| compound | symmetry | case | functional | calculated band gap [eV] | experimental value |
|---|---|---|---|---|---|
| SrZn$_2$AlGe | I4mm | - | DFT-HSE06 | 0.00 | - |
| Sr$_2$ZnAsBi | P2$_1$/m | - | TASK | 1.23 | - |
| LiLa$_2$AuO$_2$Te$_2$ | P$\bar{4}$m2 | biaxially strained by +1.5% in the (001) plane | WC | 1.21 | - |
| Ag$_2$HgCl$_3$I | P1 | - | r²SCAN+D3(BJ) | 1.80 | - |
| TaNb2N3 | Amm2 | - | HSE12s | 0.00 | - |
| Hf$_2$GaSb$_3$ | P$\bar{4}$m2 | - | HISS | 0.00 | - |
| Pt$_2$InZn | Pmmm | - | DFT-HSE06 | 0.00 | - |
| rock-salt gallium arsenide | Fm$\bar{3}$m | - | r²SCAN+rVV10 | 0.00 | GaAs (F-43m): band gap 1.5 eV (300 K) |